crystal; space group; system; theory; remark; classical electron-capture energy barrier from the crossing of the configuration-coordinate curves, initial charge 0 [eV]; Marcus barrier for electron capture in charge state 0 [eV]
monoclinic hafnium oxide; P2₁/c; Cu at an interstitial site, total magnetization (μB): 1 for q = 0, 0 for q = -1; DD-r²SCAN; "one charge is never the lowest (negative U); such barriers missed their lab check, and real ones can be far lower"; 0.04; 0.02